{"compound": "AuScSi", "space_group": "P6_3mc", "method": "r2SCAN meta-GGA", "formation energy [eV per atom]": -0.80}
{"compound": "Tl2BrCl", "space_group": "R-3m", "method": "r²SCAN+rVV10", "formation energy [eV per atom]": -1.05}
{"compound": "Br2F2NaSb", "space_group": "Cmm2", "method": "r2SCAN meta-GGA", "formation energy [eV per atom]": -1.79}
{"compound": "As2BaCu2", "space_group": "P4/nmm", "method": "r2SCAN meta-GGA", "formation energy [eV per atom]": -0.60}
{"compound": "MgNb2O4", "space_group": "Pnnm", "method": "r2SCAN meta-GGA", "formation energy [eV per atom]": -2.75}
{"compound": "CaNi3Ga2", "space_group": "P6/mmm", "method": "r2SCAN meta-GGA", "formation energy [eV per atom]": -0.46}
{"compound": "In2KPd3", "space_group": "P6/mmm", "method": "DFT (PBEsol)", "formation energy [eV per atom]": -0.39}
{"compound": "Y3RuTe2", "space_group": "P-3m1", "method": "r2SCAN meta-GGA", "formation energy [eV per atom]": -1.06}
{"compound": "Hf2LiN3", "space_group": "Immm", "method": "r2SCAN meta-GGA", "formation energy [eV per atom]": -1.78}
{"compound": "Br3NbS", "space_group": "P6_3/m", "method": "r²SCAN+D4", "formation energy [eV per atom]": -0.89}
{"compound": "CdLiMgRh3", "space_group": "P-6", "method": "DFT (PBE)", "formation energy [eV per atom]": -0.19}
{"compound": "Hf3O8Ti", "space_group": "P2", "method": "r2SCAN meta-GGA", "formation energy [eV per atom]": -3.65}
{"compound": "Ag2SrTl", "space_group": "Cmcm", "method": "r2SCAN meta-GGA", "formation energy [eV per atom]": -0.22}
{"compound": "calcium monoaluminate-II", "method": "r2SCAN meta-GGA", "formation energy [eV per atom]": -3.32, "experiment": "formation enthalpy -2326.3 kJ/mol (298.15 K)"}
{"compound": "WSCl4", "space_group": "P-1", "method": "r²SCAN+rVV10", "formation energy [eV per atom]": -1.02}
{"compound": "AcTeSe", "space_group": "Immm", "method": "r²SCAN+rVV10", "formation energy [eV per atom]": -1.86}